Calculated properties

## tetragonal La2ZnNbO6 [P4/mmm], at the lattice parameters of La2ZnVO6
DFT (PBEsol) results
⟨dNN⟩: 2.063 Å
mean bond length between the Nb site and its 6 nearest neighbours: 1.936 Å